First-principles data

crystal & case & theory & C$_Q$(¹¹B) [MHz] & Voronoi atomic spin population ρ [electrons] \\
\hline
cubic BN & Ni incorporated on the B sublattice (NiB), charge +1, spin 1, about Cs symmetry, nucleus: B with 4 N at 1.53 to 1.57 Å, 2.61 Å from the atom with the most spin, mean of 2 alike & r²SCAN on HSE06 geometries & -0.25 & 0.003 \\